Computed values

crystal & system & method & remark & trap energy E$_{T}$ − E$_{V}$ for the +2/+1 transition, with E$_{V}$ of 4H-SiC [eV] \\
\hline
O on C's site with added H near the interface of nitrided SiO2 on the polar faces of 4H-SiC & 6.8 Å deep on the 4H-SiC side of interface 1, nitrided SiO$_{2}$/Si-face 4H-SiC(0001) & HISS & one site in one model; one charge is only metastable; the passivant doesn't stay bonded at the defect; the same calculation in HSE06 missed its lab check & -0.75 \\